Task: estimate the GGA-PBEsol result for Heusler Co2MnGa ([111] axis strained by +4.5%, remaining dimensions unchanged).
Answer: density of states within about 0.2 eV of the Fermi level 0.620 states/eV per atom, mean Fermi velocity 1.868 10⁵ m/s, spin polarisation near the Fermi level 66.80 %, largest spin moment on one atom 2.720 μB, energy relative to the unstrained cell 26.69 meV/atom and uniaxial stress, positive in tension 15.74 GPa
When unstrained Co2MnGa (L21, Fm-3m) is measured, the ordered moment is 3 μB (for Mn).